{"compound": "La₂Pd₂AgAl₅", "space_group": "Ibam, #72", "method": "DFT-r2SCAN", "density [g/cm³]": 5.98, "energy above competing phases [meV/atom]": 9, "cohesive energy [eV/atom]": 4.39, "states at Fermi level [per eV per atom]": 0.46}
{"compound": "ScGaF6", "space_group": "R-3", "system": "no spin", "method": "DFT-r2SCAN", "formation energy [eV per atom]": -3.6}
{"compound": "K2NiF4-type La₂NiO₄", "method": "PBE+U", "formation energy [eV per atom]": -2.9}
{"compound": "LaCrTeO6", "space_group": "P-31c", "method": "r²SCAN+rVV10", "calculated least direct gap [eV]": 2.81}
{"compound": "lithium tetrahydroborate", "space_group": "P31c, #159", "method": "DFT-r2SCAN", "density [g/cm³]": 0.74, "cohesive energy [eV/atom]": 3.20, "experimental value": "LiBH4 (Pnma): density = 0.68 g/cm³"}
{"compound": "TiWC2", "space_group": "Pnma", "method": "DFT-r2SCAN", "volume [Å³ per atom]": 11}
{"compound": "Ti₂MnAl", "space_group": "F4̄3m, #216", "method": "DFT-r2SCAN", "largest atomic moment [μB]": 3.46, "magnetisation [T]": 0.00, "size of the spin polarisation at Fermi level [%]": 68}
{"compound": "Lu₂NbO₅(OH)", "space_group": "P2/c, #13", "method": "DFT-r2SCAN", "formation energy [eV per atom]": -3.1}
{"compound": "AgInSe2", "space_group": "R-3m", "method": "r²SCAN+rVV10", "bulk modulus [GPa]": 72, "experimental value": "AgInSe2 (chalcopyrite, I-42d): bulk modulus = 42 GPa"}
{"compound": "Ba₂NdTaO₆", "space_group": "C2/m, #12", "method": "DFT-r2SCAN", "formation energy [eV per atom]": -3.4}
{"compound": "CuSiAsSe", "space_group": "Pmn2₁, #31", "method": "DFT-r2SCAN", "net magnetic moment [μB per atom]": 0.0}
{"compound": "BaTi2N2Se2", "space_group": "Immm", "method": "DFT-r2SCAN", "formation energy [eV per atom]": -1.7}
{"compound": "Pd₃Pb₂S₂", "space_group": "Cmmm, #65", "method": "DFT-PBE", "net magnetic moment [μB per atom]": 0.0}
{"compound": "ThFeAl", "space_group": "I4₁md, #109", "method": "DFT-r2SCAN", "net magnetic moment [μB per atom]": 0.0}
{"compound": "Rb₃TlSi₂F₁₂", "space_group": "P4̄m2, #115", "method": "DFT-PBE", "density [g/cm³]": 3.82, "energy above competing phases [meV/atom]": 0, "cohesive energy [eV/atom]": 4.54}
{"compound": "KCdAs", "space_group": "P4/nmm", "method": "AFQMC on cohesion (against r²SCAN+rVV10)", "correction by AFQMC to the cohesive energy [eV per atom]": -0.22}